First-principles data

amorphous 10:1:1 indium-gallium-zinc oxide, O atom (bonded to 2 In and 2 Zn; 3.74 Å from the defect) at an O vacancy holding one H (charge +1; as H on metal; the missing O was bonded to 2 In, 1 Ga and 1 Zn; nearest metals In at 2.1 Å, Zn at 2.2 Å, In at 2.2 Å, Ga at 2.4 Å and In at 3.6 Å) by HSE06 on r2SCAN geometries (remark: such values missed their lab check; a learned potential made the glass) → ¹⁷O NMR quadrupolar coupling parameter C_Q 2.95 MHz